Crystal & Space group & System & Method & Remark & Result \\
\hline
non-crystalline InGaZnO$_4$ formed by cooling at 270 kelvin per picosecond & - & O atom (bonded to 2 In and 2 Zn; 2.57 Å from the defect) at an O vacancy (charge 0; the missing O was bonded to 1 In, 2 Ga and 1 Zn; nearest metals Ga at 1.5 Å, Zn at 1.7 Å, Ga at 2.4 Å, In at 2.5 Å and In at 3.5 Å) & DFT (r2SCAN) & such values missed their lab check; a learned potential made the glass & ¹⁷O quadrupolar coupling constant C_Q -1.66 MHz; asymmetry parameter of the nuclear quadrupole interaction 0.65 \\
Si–N bond scission by N(CH$_3$)$_4$⁺/OH⁻ in water for the SiF$_3$-N(SiH$_3$)$_2$ cluster model of silicon nitride & - & reactants plus 3 explicit H2O, preformed etchant complex conc. 1 M, associative mechanism, alt. to lowest path found & ωB97M-V/SMD//B3LYP-D4 & this method missed its lab check; rough, as a constrained structure stands in for a saddle; ωB97M-V's Si-N barriers are far below those from measured etch rates & overall free-energy barrier ΔG‡ (25 °C, largest climb from the reactants or any earlier minimum) 87.3 kJ/mol \\
sapphire (alumina) & - & O vacancy, charge -2, atom: O with 3 Al at 1.74 to 1.83 Å, 2.9 Å from the defect & PBEsol ΔSCF on r2SCAN geometries & such values missed their lab check & O 1s core-level shift relative to the perfect crystal -2.11 eV \\
NiHCl adsorbate on the Al/Ni-terminated NiAl(110) facet & - & - & rev-vdW-DF2 & this method missed its lab check & ΔE$_{form}$ with Ni(s) and HCl(g) as reference states -0.91 eV \\
(101)-oriented α-cristobalite SiO$_2$ with a single-silanol surface concentration of 4.9 × 10¹⁴ cm⁻² & - & Si atom (in C4H12NSi; bonded to 2 H and N, and to O of the surface) of the adsorbed product of the step O-H* + SiH2(NHtBu)2 → O-SiH2(NHtBu)* + tBuNH2, θ = 0.61 nm⁻² & r2SCAN ΔSCF on r2SCAN+rVV10 geometries & not checked against measurements; the product may have lower forms & core-level Si 2p3/2 binding-energy shift (relative to Si bonded to 2 H and 2 N in gaseous SiH2(NHtBu)2) 1.13 eV; initial-state part of the Si 2p3/2 shift (relative to Si bonded to 2 H and 2 N in gaseous SiH2(NHtBu)2) 1.53 eV; final-state (screening) part of the Si 2p3/2 shift (relative to Si bonded to 2 H and 2 N in gaseous SiH2(NHtBu)2) -0.40 eV \\
electron-attachment-induced cleavage of vapor-phase TiH$_4$ into neutral TiH$_3$ and the atomic hydrogen anion & - & - & PBE0-D3(BJ)//ωB97X-D3(BJ) & not checked against measurements & reaction threshold energy from thermochemistry at 0 K 1.61 eV \\
gallium arsenide & F$\bar{4}$3m & Ca on Ga's site at the intrinsic stacking fault on (111), defect charge of -1 & HSE06 on r2SCAN geometries (VASP) & not checked against measurements; uncertain by about 0.005 eV from the potential step across the fault & dopant segregation energy at the site closest to the fault plane, taken from the side of the polar fault with the lower dopant energy, negative values meaning segregation is favored -0.166 eV \\
Ti$_2$PbC MAX phase & - & - & DFT (r2SCAN) & not checked against measurements & Sharvin conductance per unit area through the (0001) plane 0.284 ×10¹⁵ S/m²; Sharvin conductance per unit area through the (10$\bar{1}$0) plane 0.694 ×10¹⁵ S/m²; Sharvin conductance per unit area through the (11$\bar{2}$0) plane 0.690 ×10¹⁵ S/m²; Sharvin conductance per unit area through the (10$\bar{1}$1) plane 0.688 ×10¹⁵ S/m²; orientation-averaged ballistic conductance per unit area 0.592 ×10¹⁵ S/m² \\
bond-breaking step that turns adsorbed AlH(CH$_3$)$_2$ into adsorbed Al(CH$_3$)$_2$ plus hydrogen adatom on Al/Rh-terminated RhAl(110) & - & - & r2SCAN+rVV10//rev-vdW-DF2 & the same calculation in rev-vdW-DF2 missed its lab check & E$_{TS}$ − E(gas-phase reactant) -2.67 eV \\
amorphous InGaZnO_x (In/Ga/Zn molar ratio 2/1/3) & - & In atom (neighbours O at 2.09, 2.13, 2.20, 2.23, 2.25 and 2.38 Å; nearest metal Zn at 2.89 Å; 3.42 Å from the defect) at an O vacancy (charge +1; the missing O was bonded to 2 In and 2 Zn; nearest metals Zn at 2.0 Å, In at 2.1 Å, In at 2.4 Å, Zn at 2.8 Å and In at 3.4 Å) & HSE06 on r2SCAN geometries & not checked against measurements; a learned potential made the glass; it may ionize in a larger cell; this method's Ga and In couplings were 30 to 70% too small in two measured radicals; the isotropic part lacks core polarization; this form is never the stable one in HSE06 & Fermi contact term for ¹¹⁵In 116 MHz; ¹¹⁵In hyperfine coupling tensor principal component (smallest in magnitude) 113 MHz; A$_{mid}$(¹¹⁵In) (hyperfine principal value of intermediate magnitude) 114 MHz; principal value of A(¹¹⁵In) with the largest magnitude 120 MHz \\
one Ti atom on free-standing pristine monolayer h-BN, at 2% biaxial tension & - & relaxed adsorption geometry & r2SCAN+rVV10 & - & Bader partial charge of titanium 0.41 e; Hirshfeld-partitioned spin magnetization on Ti 3.19 Bohr magnetons; total spin moment of the cell 4 Bohr magnetons; shortest Ti–N interatomic distance 2.48 angstrom; shortest Ti–B interatomic distance 2.50 angstrom \\
the reaction Ru(CH2CHCHCH2)* + O* → Ru(CH2CHCHCH)* + OH* on Ru(10-15) & - & - & RPBE//rev-vdW-DF2 & this method puts whole depositions too far uphill & reaction energy with each species adsorbed separately 0.11 eV \\